DFT results

| Crystal | Space group | Case | Method | Remark | Result |
|---|---|---|---|---|---|
| (10-10) trigonal Pb<sub>2</sub>MgSe<sub>3</sub> surface | P-3m1, No. 164 | 10.8 Å thick film | PBEsol | - | surface formation energy 0.5 J/m^2 |
| (010) monoclinic Mo<sub>3</sub>Zr<sub>2</sub>Si<sub>4</sub> surface | P2<sub>1</sub>/c, No. 14 | 13.4 Å thick film | MACE-MPA-0 (machine-learned potential) | - | surface formation energy 2.4 J/m^2 |
| YGe2TaO8 | I-4m2 | neutral Ge vacancy (site 2 of 2), 36-atom cell, from the pure elements | SCAN | doubtful: it includes the strain energy of another functional's geometry | energy of formation 10.1 eV |
| (11-20) rhombohedral ordered CdS<sub>0.2</sub>Te<sub>0.8</sub> surface | R3m, No. 160 | 9.0 Å thick film | Stillinger-Weber (force field) | - | surface formation energy 0.6 J/m^2 |
| orthorhombic Hg<sub>3</sub>BeTe<sub>4</sub> | Amm2, No. 38 | Br on the Te site (next to 1 Be and 3 Hg), sublattice concentration 1/16 | SevenNet-l3i5 (machine-learned potential) | - | substitution energy -0.8 eV |
| monoclinic ordered YAgSe<sub>0.75</sub>S<sub>0.25</sub>Te | Pm, No. 6 | - | HSE06 | - | mean Se–neighbor distance (7 nearest neighbors) 3.067 angstrom; mean S–neighbor distance (7 nearest neighbors) 3.031 angstrom |
| triclinic Ag1 As2 Cu1 O4 | P1, no. 1 | - | r2SCAN | doubtful: two programs disagree under PBEsol | ν<sub>H</sub> 0.273; longitudinal sound velocity v<sub>l</sub> (polycrystalline) 3.276 km/s; transverse sound velocity v<sub>t</sub> of the polycrystalline aggregate 1.829 km/s; Debye characteristic temperature from elastic data 240.8 K |
| monoclinic In<sub>6</sub>SSe<sub>8</sub> | Cm, No. 8 | neutral Se-site vacancy (site 3 of 8), pure-element reservoirs, 45-atom supercell | LDA | doubtful: it includes the strain energy of another functional's geometry | energy of formation 1.3 eV |